{"compound": "rutile tin dioxide", "system": "Zr_Sn defect, charge 0, atom: Sn with 6 O at 2.05 to 2.07 Å, 3.7 Å from the defect", "method": "HSE06 ΔSCF on r2SCAN geometries", "remark": "such values missed their lab check, which had only other elements", "EB(Sn 3d) − EB(Sn 3d, perfect crystal) [eV]": -0.01}